{"compound": "amorphous InGaZnO4 (cooled at 3 K/ps)", "system": "Zn atom (bonded to 4 O and 1 H; to 4 O without the defect; 1.94 Å from the defect) at an O vacancy holding one H (charge -1; as H on metal; the missing O was bonded to 1 In, 1 Ga and 2 Zn; nearest metals Zn at 1.6 Å, Zn at 1.9 Å, Ga at 2.2 Å, In at 2.6 Å and Ga at 3.0 Å)", "method": "LAK on r²SCAN geometries", "remark": "such values missed their lab check; a learned potential made the glass; metals trap two of the electrons, and in HSE06 such forms are almost never as stable as charge +1", "quadrupole coupling C_Q of ⁶⁷Zn [MHz]": 23.2}